DFT results

- Ba2SnPbO6 (Fm-3m): LDA (remark: doubtful: the cell and its end members may not have kept one structure) energy relative to the composition-weighted average of BaSnO3 and BaPbO3 in their Pm-3m forms 2.630 meV atom⁻¹